Computed values

CaFe2O4-type CaCo2O4, F_O, 4c position, (x, y, z) = (0.3, 0.25, 0.85) by r2SCAN with HSE06 band edges (remark: further charges may be stable) → unpaired electron number in the q = +1 state 0.00, unpaired electron number in the q = 0 state 3
Li2HfF6 [P-31m, trigonal], V_Li by r2SCAN with HSE06 band edges → emission FWHM at 300 K for electron capture in charge state 0 1.03 eV
Be2TeS [I-42d, tetragonal], H_i, in the growth limit that most favours this defect by r2SCAN with HSE06 band edges → defect formation energy of the +1 charge state for E_F at the valence band edge 1.13 eV, defect formation energy of the -1 charge state for E_F at the valence band edge 3.65 eV
SrCuSbOSe2 [P21/m], Dy on Sr's site, in the growth that favours it most by r2SCAN with HSE06 band edges → ΔH_f (E_F = E_VBM + E_g/2) 1.31 eV
rankinite (Ca3Si2O7), (10-1) slab, O termination above O, Ca and SiO, from the bulk band edges by HSE → ionization energy 7.56 eV
K2LiGaF6 [Fm-3m], interstitial Ga, in the growth that favours it most by r2SCAN with HSE06 band edges → ΔH_f (E_F = E_VBM + E_g/2) 1.82 eV
Mg3ZnO4 [Cmmm, orthorhombic], Li_Zn, in the growth limit that most favours this defect by r2SCAN with HSE06 band edges (remark: further charges may be stable) → ΔH_f (E_F = E_VBM + E_g/2) -0.63 eV
C10H8O6Zn [C2/c, monoclinic], (111) slab, H (out of HC2) termination above H (out of H2C2), HC (out of ZnHCO3), H, H, HO, C, ZnO3 (out of ZnHCO3), HC2 (out of H2C2), 2 C (out of HC2) and HO2 by r2SCAN+rVV10 → E_surf 0.25 J/m²
BaMnFeF7 [P21/c, monoclinic] by r2SCAN+U → first-neighbor distance r(Fe–F) 1.91 Å, first-neighbor distance r(Mn–F) 2.07 Å, first-neighbor distance r(Ba–F) 2.61 Å
MgTiN2 [I41/amd], (001) surface, ending in N over MgTi, from the bulk band edges by HSE → ionization energy 4.82 eV
antifluorite Mg2C, Si_C, in the growth limit that most favours this defect by r2SCAN with HSE06 band edges (remark: further charges may be stable) → defect formation energy of the 0 charge state for E_F at the valence band edge 1.37 eV
HfW2O8 [P213], interstitial O, in the growth that favours it most by r2SCAN with HSE06 band edges → defect formation energy of the +2 charge state for E_F at the valence band edge -1.46 eV, defect formation energy of the +1 charge state for E_F at the valence band edge 0.21 eV, defect formation energy of the 0 charge state for E_F at the valence band edge 2.22 eV, defect formation energy of the -1 charge state for E_F at the valence band edge 5.32 eV, defect formation energy of the -2 charge state for E_F at the valence band edge 7.75 eV
Sr2PdO3 [Immm, orthorhombic], (110) slab, half a layer of O termination above Sr2PdO2 by r²SCAN → E_surf 1.08 J/m²
4H-SiC [P63mc, hexagonal], C_Si-P_Si complex by r²SCAN → metastable (0/+) charge transition level above the VBM 2.46 eV, metastable (−/0) charge transition level above the VBM 2.56 eV
Sr3Nb4O12 [Im-3, cubic], (110) slab, 2 O termination above O by r²SCAN → electron work function 4.00 eV
SnVO4 [Cmmm, orthorhombic], (010) slab, O termination above SnVO2 by r2SCAN+U → E_surf 0.97 J/m²
chalcopyrite CuAlTe2, Te_i, in the growth limit that most favours this defect by r2SCAN+rVV10 with HSE06 band edges → ΔH_f (E_F = E_VBM + E_g/2) 2.69 eV
LiCa7Ge3H3 [Pnma, orthorhombic], La_Ca, Wyckoff 8d, x = 0.09, y = 0.11, z = 0.94, optimal growth conditions for forming this defect by r2SCAN with HSE06 band edges → ΔH_f (E_F = E_VBM + E_g/2) 0.16 eV
Ca2PtSnO6 [P21/c], F on O's site, site 4e at 0.14 0.2 0.45, in the growth that favours it most by r2SCAN with HSE06 band edges (remark: further charges may be stable) → ΔH_f (E_F = E_VBM + E_g/2) 1.47 eV
TlErS2 [R-3m, rhombohedral], (10-110) slab, S termination above TlEr, from the bulk band edges by r2SCAN+rVV10 (remark: 4f levels left out) → CBM depth below vacuum 3.18 eV
CuB(S0.625Se0.375)2 [I-42d, tetragonal], disordered solid solution by r²SCAN → mean nearest-neighbour B–S distance 1.96 Å, mean nearest-neighbour B–Se distance 2.08 Å
CaAsO3 [P-1, triclinic], (100) slab, 2 O termination above O by r²SCAN → mean tensile surface stress (τ_11 + τ_22)/2 0.8 N/m
Mn4Al11 [P-1], (100) surface, ending in half a plane of Al over Al and 2 Al by r²SCAN → electron work function 4.24 eV
GaAs, Cu_Ga-V_As complex by HSE (remark: the host may rearrange around Cu_Ga–v_As(-3); v_As can rearrange into a lower defect) → binding energy of the complex (energy cost of separating the pair) for Cu_Ga^{2-} + V_As^{-} -> (Cu_Ga-V_As)^{3-} 0.19 eV
La3FeAl3Ge2 [P-62m, hexagonal], (10-10) slab, La termination above Ge by r²SCAN → on-site magnetic moment μ of the outermost Fe atoms 2.43 μ_B
LaNiIn4 [Cmcm, orthorhombic], neutral V_La, lanthanum-rich environment by r²SCAN → unrelaxed formation energy E_f 3.39 eV, total moment difference (final − initial) 0.0 μ_B
V2O5 [C2/m, monoclinic] by r2SCAN+rVV10 with HSE06 band edges → p-type doping limit above the VBM 1.93 eV, E_C − E_F at the n-type dopability limit -0.55 eV
cotunnite-type CaF2, Na_Ca by r2SCAN with HSE06 band edges (remark: further charges may be stable) → unpaired electron number in the q = 0 state 1, unpaired electron number in the q = -1 state 0.00
SrTi(PO4)2 [C2/c, monoclinic], (100) slab, half a layer of Sr termination above O by r²SCAN → E_surf 0.82 J/m²
Li4SeO5 [C2/c, monoclinic], Cl_O, Wyck. 8f, x/a = 0.18, y/b = 0.33, z/c = 0.66 by r2SCAN with HSE06 band edges → unpaired electron number in the q = +1 state 0.00, unpaired electron number in the q = 0 state 1, unpaired electron number in the q = -1 state 0.00
HfRh3 [Pm-3m], (100) surface, ending in HfRh over 2 Rh by r²SCAN → electron work function 4.61 eV
CuAuAl4 [P4/mmm], (100) surface, ending in half a plane of CuAl2 over AuAl2 by r²SCAN → outward displacement of the outermost Cu atoms relative to the slab centre -0.11 Å, outward displacement of the outermost Al atoms relative to the slab centre -0.15 Å